Calculated properties

Calculations on a Ga atom (bonded to 4 O; 2.56 Å from the defect) at an O vacancy (charge +2; the missing O was bonded to 2 Ga and 1 Zn; nearest metals Ga at 2.0 Å, Ga at 2.3 Å, Ga at 2.6 Å, Zn at 2.7 Å and In at 3.4 Å) in a-In–Ga–Zn–O with cation ratio In:Ga:Zn = 1:4:1 with HSE06 on r²SCAN geometries (remark: such values missed their lab check; a learned potential made the glass; includes a lasting rearrangement of the glass) yield a nuclear quadrupole coupling constant C_Q of ⁷¹Ga of -22.6 MHz. Calculations on a Ga atom (bonded to 4 O at 1.85 to 1.89 Å) in amorphous ternary oxide containing indium and gallium in a mole ratio of 1 to 2 (defect-free, quenched sample 5) with LAK on r²SCAN geometries (remark: such values missed their lab check; a learned potential made the glass) yield a nuclear quadrupole coupling constant C_Q of ⁷¹Ga of 12.4 MHz.